Calculated properties

Ti [P63/mmc], He trapped at a vacancy, He next to 3 Ti | DFT-r2SCAN | nearest He–Ti separation: 1.98 Å | off-centre distance of helium from the closest ideal titanium site (vacated): 0.92 Å